DFT results

Calculations on a Ga atom (bonded to 4 O; 3.49 Å from the defect) at an O vacancy holding one H (charge +1; as H on metal; the missing O was bonded to 3 Ga; nearest metals Ga at 1.8 Å, Ga at 1.9 Å, Ga at 2.8 Å, Ga at 3.5 Å and Ga at 3.7 Å) in amorphous Ga-Zn oxide (Ga:Zn = 2:1) with DFT-r2SCAN (remark: not checked against measurements; a learned potential made the glass; includes a lasting rearrangement of the glass; without the cell's charged background, about 0.2 eV higher per unit of positive charge; with the core hole its sign may differ) yield a ΔE_B(Ga 1s, initial state) with respect to the pristine-film Ga average of 0.19 eV and an initial-state Ga 1s core-level binding energy shift relative to the same atom in the defect-free structure of -0.18 eV.

With DFT-r2SCAN, we obtain for a Ga atom (bonded to 4 O; 3.98 Å from the defect) at an O vacancy holding one H (charge +1; as H on metal; the missing O was bonded to 1 In and 2 Ga; nearest metals Ga at 1.8 Å, Ga at 1.9 Å, In at 2.4 Å, Ga at 3.2 Å and Ga at 3.5 Å) in amorphous In-Ga-Zn-O (In:Ga:Zn = 1:4:1) (remark: not checked against measurements; a learned potential made the glass; without the cell's charged background, about 0.2 eV higher per unit of positive charge; with the core hole its sign may differ) a ΔE_B(Ga 1s, initial state) with respect to the pristine-film Ga average of 0.01 eV and an initial-state Ga 1s core-level binding energy shift relative to the same atom in the defect-free structure of 0.02 eV.

Calculations on a Ga atom (neighbours O at 1.82, 1.85, 1.88 and 1.97 Å; nearest metal Ga at 2.82 Å; 2.32 Å from the defect) at an O vacancy (charge +2; the missing O was bonded to 4 Ga; nearest metals Ga at 2.1 Å, Ga at 2.1 Å, Ga at 2.3 Å, Ga at 2.4 Å and Ga at 3.1 Å) in a-Ga2O3 with DFT-r2SCAN (remark: not checked against measurements; a learned potential made the glass; without the cell's charged background, about 0.2 eV higher per unit of positive charge; with the core hole its sign may differ) yield a ΔE_B(Ga 1s, initial state) with respect to the pristine-film Ga average of 0.79 eV and an initial-state Ga 1s core-level binding energy shift relative to the same atom in the defect-free structure of 0.72 eV.

With DFT-r2SCAN, we obtain for a Ga atom (bonded to 4 O; to 5 O without the defect; 3.67 Å from the defect) at an O vacancy (charge 0; the missing O was bonded to 3 Ga; nearest metals Ga at 1.5 Å, Ga at 1.8 Å, Ga at 2.4 Å, Ga at 2.9 Å and In at 3.6 Å) in amorphous In-Ga oxide (In:Ga = 1:5) (remark: not checked against measurements; a learned potential made the glass; with the core hole its sign may differ) a ΔE_B(Ga 1s, initial state) with respect to the pristine-film Ga average of -0.05 eV and an initial-state Ga 1s core-level binding energy shift relative to the same atom in the defect-free structure of -0.02 eV.

With DFT-r2SCAN, we obtain for a Ga atom (neighbours O at 1.95, 1.98, 2.07, 2.12 and 2.13 Å; H at 1.71 Å; nearest metal Ga at 2.69 Å; 1.71 Å from the defect) at an O vacancy holding two H (charge 0; as two H on metals; the missing O was bonded to 3 Ga; nearest metals Ga at 1.7 Å, Ga at 1.9 Å, Ga at 2.1 Å, Zn at 2.9 Å and Ga at 3.0 Å) in amorphous Ga-Zn-O with Ga:Zn = 5:1 (remark: not checked against measurements; a learned potential made the glass; with the core hole its sign may differ) a ΔE_B(Ga 1s, initial state) with respect to the pristine-film Ga average of -0.01 eV and an initial-state Ga 1s core-level binding energy shift relative to the same atom in the defect-free structure of 0.14 eV.